Simulation summary

At the rev-vdW-DF2 level, the reaction H2* → 2 H* on Rh(111) precovered with 11.9 F per nm² (1.01 nm² cell) (remark: this method missed its lab check on clean surfaces' barriers; the saddle has no imaginary mode on a rigid slab; the saddle is mainly another motion than the bond's breaking) shows an Ea from the adsorbed reactant of 0.72 eV, a reverse activation energy relative to the separately adsorbed products of 0.08 eV, an apparent activation energy relative to the gas-phase reactant of 0.39 eV and an ETS(covered) − ETS(clean), both relative to the gas phase of 0.84 eV.
According to optB88-vdW//rev-vdW-DF2, the reaction Si2Cl6* → SiCl2SiCl3* + Cl* on Ni/Si-terminated NiSi(111) precovered with 6.9 CO per nm² (1.16 nm² cell) (remark: the same calculation in rev-vdW-DF2 missed its lab check on clean surfaces' barriers; the surface itself rearranges; the barrier may be too low, as DFT didn't follow the whole path) has an Ea from the adsorbed reactant of 1.56 eV and an apparent activation energy relative to the gas-phase reactant of 0.75 eV.
At the r²SCAN+rVV10//rev-vdW-DF2 level, SiBrCl2(ads) → SiBrCl(ads) + Cl(ads) on HfSi(210) (Si termination, b < c < a setting) (remark: the same calculation in rev-vdW-DF2 missed its lab check) shows an Ea from the adsorbed reactant of 0.14 eV.
According to RPBE//rev-vdW-DF2, MoO(OH)Br2(ads) → MoOBr2(ads) + OH(ads) on Mo5Si3(110) with Si termination has an Ea from the adsorbed reactant of 0.22 eV.
At the RPBE//rev-vdW-DF2 level, the reaction Ru(CH3)Cp(CO)2* → RuCp(CO)2* + CH3* on Ru(0001) precovered with 6.3 CH3 per nm² (lateral cell area: 1.59 nm²) (remark: the layer rearranges into a higher form than its reference, and a lower one may exist; the search may have missed a lower arrangement of the layer; the reactant is unbound in this method, so this means little) shows an Ea from the adsorbed reactant of 0.83 eV.
At the r²SCAN+rVV10//rev-vdW-DF2 level, the reaction CH3CH2I* → CH2CH2I* + H* on Mo(110) precovered with 2.3 acac per nm² (1.75 nm² cell, acac: acetylacetonate) (remark: the same calculation in rev-vdW-DF2 missed its lab check on clean surfaces' barriers; the layer has a lower arrangement that the search missed; the path may rise further; only an estimate, as no saddle converged; a reactant or product has no intact minimum; further bonds break past the saddle) shows an Ea from the adsorbed reactant of 0.18 eV.
At the RPBE//rev-vdW-DF2 level, CH3N(CH)NH2* → CH3NCH* + NH2* on W(110) shows an Ea from the adsorbed reactant of 0.27 eV.
According to optB88-vdW//rev-vdW-DF2, the reaction Ni(dmap)* → Ni* + dmap* on Al/Ni-terminated NiAl(110) precovered with 5.3 Al(CH3) per nm² (0.94 nm² cell, dmap: 1-dimethylamino-2-propoxide) (remark: the same calculation in rev-vdW-DF2 missed its lab check on clean surfaces' barriers; the saddle has no imaginary mode on a rigid slab; a lower path may have been missed; DFT didn't follow the whole path) has an Ea from the adsorbed reactant of 0.40 eV.
According to optB88-vdW//rev-vdW-DF2, the reaction HCOOH* → CHOH* + O* on Ir(111) precovered with 3.1 acac per nm² (1.61 nm² cell, acac: acetylacetonate) (remark: the same calculation in rev-vdW-DF2 missed its lab check on clean surfaces' barriers; the layer rearranges into a lower form than its reference; the layer has a lower arrangement that the search missed; counts from the reactant's rearranged layer; the top may be too high, as its layer is in a higher form than the reactant's; the search may have missed a lower arrangement of the layer) has an Ea from the adsorbed reactant of 1.85 eV and a reverse activation energy relative to the separately adsorbed products of 0.67 eV.
According to rev-vdW-DF2, Al(N(CH3)2)3I* ⟶ Al(N(CH3)2)3* + I* over Al/Cu-terminated η2-CuAl(001) (cell axes b < c < a) (remark: this method missed its lab check) has an Ea from the adsorbed reactant of 0.89 eV.
According to rev-vdW-DF2, the reaction Hf(HN(CH3)2)(N(CH3)2)3(NH2)* → Hf(N(CH3)2)3(NH2)* + HN(CH3)2* on Hf/N-terminated HfN(100) (remark: this method missed its lab check) has an Ea from the adsorbed reactant of 0.74 eV.
At the rev-vdW-DF2 level, the reaction Al(C2H5)2(CH3O)* → Al(C2H5)(CH3O)* + C2H5* on Al-terminated D023-ZrAl3(110) (remark: this method missed its lab check) shows an Ea from the adsorbed reactant of 0.06 eV and an apparent activation energy relative to the gas-phase reactant of -2.01 eV.
According to optB88-vdW//rev-vdW-DF2, CHCHCCHCH2CHC* → CCHCH2CHCCHC* + H* on Pt(111) (remark: the same calculation in rev-vdW-DF2 missed its lab check) has an Ea from the adsorbed reactant of 0.96 eV.
According to RPBE//rev-vdW-DF2, dissociation of adsorbed SiH3Cl into SiH3* and Cl* on Si-terminated NbSi2(10-12) bearing 7.8 CH3O per nm² (lateral cell area: 1.53 nm²) (remark: the surface itself rearranges; an adsorbed state may be short-lived; it may split as it lands; the saddle has no imaginary mode on a rigid slab; the layer rearranges into a higher form than its reference, and a lower one may exist; the barrier may be too low, as DFT didn't follow the whole path; the reactant is unbound in this method, so this means little) has an Ea from the adsorbed reactant of 2.94 eV.
At the rev-vdW-DF2 level, the reaction SiHCl3* → SiCl3* + H* on Si-terminated CoSi2(111) precovered with 1.3 iPr-amd per nm² (1.49 nm² cell, iPr-amd: N,N'-diisopropylacetamidinate) (remark: this method missed its lab check on clean surfaces' barriers) shows an Ea from the adsorbed reactant of 0.81 eV and an apparent activation energy relative to the gas-phase reactant of 0.39 eV.
At the RPBE//rev-vdW-DF2 level, SiH3Cl* dissociation into SiH3* and Cl* on Si-terminated TaSi2(10-12) with 6.5 preadsorbed I atoms per nm² (lateral cell area: 1.53 nm²) (remark: the surface itself rearranges; an adsorbed state may be short-lived; the barrier may be far too high, as the path may not begin at the reactant's lowest pose; the search may have missed a lower arrangement of the layer; the reactant is unbound in this method, so this means little) shows an Ea from the adsorbed reactant of 2.79 eV.